Crystal & Space group & System & Method & Result & lab value \\
\hline
8H-ZnS & - & - & r2SCAN+rVV10 & formation energy -1.0 eV per atom & ZnS (phase not stated): formation enthalpy = -202.9 kJ/mol (298 K) \\
Ba2W2N5 & C2/m & neutral Ba vacancy, Ba-rich & r²SCAN & formation energy 1.9 eV & - \\
Sn4(CO3)Cl6·H2O & P21/m & - & r2SCAN+rVV10 & magnetic moment 0.0 μB per atom & - \\
UMn$_4$Al$_8$ intermetallic & #139 & - & r2SCAN, from the Fermi surface & mean plasma frequency 3.54 eV & - \\
Nb$_3$Mo$_3$Al$_2$ intermetallic & #155 & - & r²SCAN & density 7.94 g/cm³; energy above competing phases 30 meV/atom; cohesive energy 5.68 eV/atom; states at Fermi level 0.94 per eV per atom & - \\
BaAuGa & P63/mmc & (10-13) surface & r²SCAN & work function 2.5 eV & - \\
D023 MnPd3 & I4/mmm & - & r²SCAN & largest atomic moment 4.20 μB; magnetisation 0.00 T; size of the spin polarisation at Fermi level 0.00 %; lead of parallel spins over the best other order -35 meV per magnetic atom & ordered moment = 4.1 μB (long-period Cu3Au-type superlattice, powder, for Mn, neutron diffraction) \\
Cu4TiS4 & I-42m & - & HSE & calculated least direct gap 2.77 eV & - \\